Simulation summary

| compound | symmetry | case | method | result |
|---|---|---|---|---|
| CaPt₄Ge₁₂ | #204 | - | r²SCAN | energy above competing phases 45 meV/atom; states at Fermi level 0.47 per eV per atom |
| ordered Mg₀.₈Zn₀.₂Te | #160 | - | r²SCAN | density 4.06 g/cm³; energy above competing phases 13 meV/atom; cohesive energy 2.92 eV/atom |
| kotoite-type manganese orthoborate | - | - | r2SCAN+U, averaged at 300 K | mean hole mass 7.03 mₑ |
| HgTaS₂ | #187 | - | r2SCAN+rVV10 | computed band gap 0.00 eV |
| TiAl₄C₄ | #87 | - | r²SCAN | largest atomic moment 0.29 μB; magnetisation 0.00 T; size of the spin polarisation at Fermi level 0.0 %; lead of parallel spins over the best other order -16 meV per magnetic atom |
| ReO3 | P6322 | - | PBEsol | ratio of the highest to the lowest resistivity by direction 1.27; phonon-limited resistivity at 300 K along the best direction 12.64 μΩ cm; resistivity at 300 K of a square wire 8 nm wide 38.9 μΩ cm |
| Dy₅ZrS₈ | #71 | - | PBEsol | shear modulus 46 GPa; Young's modulus 115 GPa |
| TiGeO₄ | #82 | - | DD-RSH-CAM with spin-orbit coupling | computed band gap 9.35 eV |
| AlPN₂ | #9 | temperature: 300, bands: hse06, carriers: holes, doping: 19 | AMSET (r2SCAN's bands fitted to HSE06's, with spin-orbit coupling) | mobility of holes at 300 K by AMSET 146 cm²/(V s); mobility of holes at 300 K by AMSET along the second-best axis 83 cm²/(V s); share of polar phonons in the pure crystal's scattering of holes at 300 K 73 %; rate at which polar phonons scatter holes in the pure crystal at 300 K 13.6 per ps; mobility with 10¹⁹ holes per cm³ at 300 K by AMSET 50 cm²/(V s); conductivity with 10¹⁹ holes per cm³ at 300 K by AMSET 79 S/cm |
| CoAlV₂O₈ | #3 | - | r²SCAN | volume 9.0 Å³ per atom |
| silver(I) oxalate | #14 | - | r2SCAN, of the electrons alone, at long wavelengths | birefringence 0.236; refractive index 1.996 |
| sodalite-type Sr₄Al₆O₁₂Te | - | - | r²SCAN | computed Kane energy of the transition across the least direct gap 3.05 eV |